{"compound": "AuPdHf", "space_group": "I4mm", "method": "HSE06", "C13 [GPa]": 119.2, "C33 [GPa]": 305.1, "C44 [GPa]": 74.25, "ν_H": 0.322}
{"compound": "D022 titanium trialuminide", "method": "LDA", "C13 [GPa]": 48.50, "C33 [GPa]": 239.4, "C44 [GPa]": 102.4, "ν_H": 0.171, "longitudinal sound velocity v_l (polycrystalline) [km s⁻¹]": 8.313, "polycrystalline shear wave velocity [km s⁻¹]": 5.237, "measured": "C13 = 45.5 GPa (tetragonal, single crystal), C33 = 217.5 GPa (tetragonal, single crystal), C44 = 92 GPa (tetragonal, single crystal), Poisson's ratio = 0.18"}
{"compound": "RuTaGe", "space_group": "P-6m2", "method": "HSE06", "C13 [GPa]": 103.0, "C33 [GPa]": 449.3, "C44 [GPa]": 71.60, "ν_H": 0.322, "longitudinal sound velocity v_l (polycrystalline) [km s⁻¹]": 5.402, "polycrystalline shear wave velocity [km s⁻¹]": 2.767}
{"compound": "WMo2VSe8", "space_group": "P3m1", "method": "rVV10", "C13 [GPa]": 14.02, "C33 [GPa]": 53.14, "C44 [GPa]": 12.48, "maximum site-projected spin moment [μ_B]": 0.925, "ν_H": 0.249}
{"compound": "Sr2RhMnN", "space_group": "P4/mmm", "method": "r2SCAN", "C13 [GPa]": 35.91, "C33 [GPa]": 252.1, "C44 [GPa]": 36.14, "maximum site-projected spin moment [μ_B]": 4.278, "ν_H": 0.268, "longitudinal sound velocity v_l (polycrystalline) [km s⁻¹]": 4.577}
{"compound": "MgZn5Te6", "space_group": "P3m1", "method": "PBEsol", "C13 [GPa]": 27.77, "C33 [GPa]": 88.97, "C44 [GPa]": 16.84, "ν_H": 0.307, "longitudinal sound velocity v_l (polycrystalline) [km s⁻¹]": 3.751, "polycrystalline shear wave velocity [km s⁻¹]": 1.979}
{"compound": "Ga2Zn2S2Se3", "space_group": "P-3m1", "method": "rev-vdW-DF2", "C13 [GPa]": 15.26, "C33 [GPa]": 59.03, "C44 [GPa]": 14.43, "ν_H": 0.267}
{"compound": "Cd3S2Se", "space_group": "R3m", "method": "PBEsol", "C13 [GPa]": 41.86, "C33 [GPa]": 91.08, "C44 [GPa]": 14.15, "ν_H": 0.369, "longitudinal sound velocity v_l (polycrystalline) [km s⁻¹]": 3.935, "polycrystalline shear wave velocity [km s⁻¹]": 1.791}
{"compound": "Ba2HgSe2F2", "space_group": "P-4m2", "method": "r2SCAN", "C13 [GPa]": 38.62, "C33 [GPa]": 56.86, "C44 [GPa]": 30.67, "ν_H": 0.290, "longitudinal sound velocity v_l (polycrystalline) [km s⁻¹]": 3.564, "polycrystalline shear wave velocity [km s⁻¹]": 1.938}
{"compound": "Al3GaS4F4", "space_group": "P3m1", "method": "HSE06+D3", "C13 [GPa]": 10.08, "C33 [GPa]": 19.29, "C44 [GPa]": 8.18, "ν_H": 0.245}
{"compound": "Mn2Ru4SiGe", "space_group": "P4/mmm", "method": "HSE06", "C13 [GPa]": 154.3, "C33 [GPa]": 392.3, "C44 [GPa]": 150.8, "maximum site-projected spin moment [μ_B]": 3.882, "ν_H": 0.254, "longitudinal sound velocity v_l (polycrystalline) [km s⁻¹]": 6.548}
{"compound": "CoIrCr4Si2", "space_group": "P-4m2", "method": "r2SCAN", "remark": "doubtful", "C13 [GPa]": 158.5, "C33 [GPa]": 264.6, "C44 [GPa]": 132.2, "maximum site-projected spin moment [μ_B]": 3.031, "ν_H": 0.289, "longitudinal sound velocity v_l (polycrystalline) [km s⁻¹]": 5.997}